Computed values

At the rev-vdW-DF2 level, the reaction Al(N(CH3)2)F2* → Al(N(CH3)2)F* + F* on Al-terminated NiAl(100) shows a TS Al···F distance (bond cleavage) of 3.02 angstrom, a modulus of the imaginary harmonic frequency of the transition structure on a rigid slab of 58 1/cm, a transition-state net Bader charge of the adsorbate of -1.62 e and a ZPE difference between transition state and initial state of -0.02 eV.